Computed values

Ca replacing Sr (Ca_{Sr}) in CdSr [Pm-3m] (1 out of 16) was studied in DFT-PBEsol, where its near-Fermi-level density of states (DOS, window half-width ≈ 0.4 eV) equals 0.710 states/eV per atom.
Within r²SCAN+rVV10, a neutral C vacancy (V_{C}) in Ge7C [C2/m] (32-atom supercell) is found to have a near-Fermi-level density of states (DOS, window half-width ≈ 0.4 eV) of 0.142 states/eV per atom.
Within DFT (LDA), Sb replacing Nb (Sb_{Nb}) in NbZrBa2O6 [Fm-3m] (1 out of 4) is found to have a near-Fermi-level density of states (DOS, window half-width ≈ 0.4 eV) of 0.147 states/eV per atom.
KBi2 [Fd-3m] was studied in DFT (LDA) (remark: doubtful: the k-mesh, or the interpolation on it, may be too coarse), where its near-Fermi-level density of states (DOS, window half-width ≈ 0.4 eV) equals 0.294 states/eV per atom.
Pt3SSe5 [P3m1] was studied in optB88-vdW, where its near-Fermi-level density of states (DOS, window half-width ≈ 0.4 eV) equals 0.230 states/eV per atom.
Within GFN1-xTB (tight binding), a neutral Si vacancy (V_{Si}) (site 4 of 8) in Si8C7Ge [Pm] (32-atom supercell) is found to have a near-Fermi-level density of states (DOS, window half-width ≈ 0.4 eV) of 0.230 states/eV per atom.
A neutral Si vacancy (V_{Si}) (next to 4 Co) in NiCo2Si6 [P-3m1] (36-atom supercell) was studied in DFT-PBEsol, where its near-Fermi-level density of states (DOS, window half-width ≈ 0.4 eV) equals 0.297 states/eV per atom.
Within r²SCAN+rVV10, N replacing C (N_{C}) (site 1 of 2) in Al2Zr5C3 [R-3m] (1 out of 9) is found to have a near-Fermi-level density of states (DOS, window half-width ≈ 0.4 eV) of 0.290 states/eV per atom.
In replacing Sn (In_{Sn}) in SnTa3 [Pm-3n] (25% In-doped) was studied in WC (remark: doubtful), where its near-Fermi-level density of states (DOS, window half-width ≈ 0.4 eV) equals 1.022 states/eV per atom.
Pd substituting for Pt in LiMg2Pt [R-3m] (under +2% of biaxial strain in the (111) plane, 25% Pd) was studied in DFT-PBE, where its near-Fermi-level density of states (DOS, window half-width ≈ 0.4 eV) equals 0.369 states/eV per atom.
Within DFT-PBEsol, a neutral Y-on-Sc antisite defect (Y_{Sc}) in In2ScYN4 [P4/mmm] (32-atom supercell) is found to have a near-Fermi-level density of states (DOS, window half-width ≈ 0.4 eV) of 0.021 states/eV per atom.
A neutral interstitial B atom (B_{i}) in ε-zirconium dihydride [I4/mmm] (24-atom supercell) was studied in DFT-r2SCAN, where its near-Fermi-level density of states (DOS, window half-width ≈ 0.4 eV) equals 0.260 states/eV per atom.
Within DFT-PBEsol, manganese gallium nitride [Pm-3m] is found to have a near-Fermi-level density of states (DOS, window half-width ≈ 0.4 eV) of 0.774 states/eV per atom, a spin polarization near the Fermi level of -16.34 % and a largest atomic spin magnetic moment of 0.958 μB. When Mn3GaN (cubic, Pm-3m) is measured, the ordered moment is 2.34 μB (for Mn, 4.2 K).
Bi replacing Si (Bi_{Si}) (site 1 of 2) in SrBaSi4 [P-3m1] (1 out of 16) was studied in DFT-r2SCAN, where its near-Fermi-level density of states (DOS, window half-width ≈ 0.4 eV) equals 0.231 states/eV per atom.
Within SCAN, a neutral S interstitial (S_{i}) in HfSSe [P-6m2] (24-atom supercell) is found to have a near-Fermi-level density of states (DOS, window half-width ≈ 0.4 eV) of 0.085 states/eV per atom.
A neutral Si vacancy (V_{Si}) (site 5 of 5) in Si5C4Ge [Cm] (30-atom supercell) was studied in DFT (LDA), where its near-Fermi-level density of states (DOS, window half-width ≈ 0.4 eV) equals 0.016 states/eV per atom.
fcc copper was studied in DFT (LDA), where its near-Fermi-level density of states (DOS, window half-width ≈ 0.4 eV) equals 0.304 states/eV per atom, its intraband plasma frequency ωp (isotropic average) equals 9.275 eV and its directionally averaged resistivity–mean free path product equals 6.554 10⁻¹⁶ Ω m². In the lab, Cu (Fm-3m) shows a plasma energy of 8.7 eV (Drude fit with constant interband permittivity).
A neutral Ti vacancy (V_{Ti}) (site 2 of 2) in Ti3Hf2CN4 [R-3m] (40-atom supercell) was studied in r²SCAN+SOC, where its near-Fermi-level density of states (DOS, window half-width ≈ 0.4 eV) equals 0.347 states/eV per atom.
A neutral K vacancy (V_{K}) in potassium hexafluororhodate(IV) [P-3m1] (27-atom supercell) was studied in DFT-r2SCAN, where its near-Fermi-level density of states (DOS, window half-width ≈ 0.4 eV) equals 0.378 states/eV per atom, its spin polarization near the Fermi level equals -83.33 %, its total spin magnetic moment of the cell equals 4 μB and its largest atomic spin magnetic moment equals 0.721 μB.
Al replacing Si (Al_{Si}) (site 4 of 4) in SnSi4Ge5 [Cm] (1 out of 12) was studied in GFN1-xTB (tight binding), where its near-Fermi-level density of states (DOS, window half-width ≈ 0.4 eV) equals 0.160 states/eV per atom.
PtNi2CuAl6 [P3m1] was studied in DFT-r2SCAN, where its near-Fermi-level density of states (DOS, window half-width ≈ 0.4 eV) equals 0.210 states/eV per atom.
Within DFT-PBEsol, Sn2CuAuNi4 [R-3m] is found to have a near-Fermi-level density of states (DOS, window half-width ≈ 0.4 eV) of 0.536 states/eV per atom.
Pt2Pd2GeSn [Pmmm] was studied in PBE+SOC, where its near-Fermi-level density of states (DOS, window half-width ≈ 0.4 eV) equals 0.303 states/eV per atom.
RuRhAl2 [P4/mmm] was studied in DFT (LDA) (remark: doubtful: the average over energy may be far from the value at the Fermi level itself, and can even change the other way), where its near-Fermi-level density of states (DOS, window half-width ≈ 0.4 eV) equals 0.497 states/eV per atom.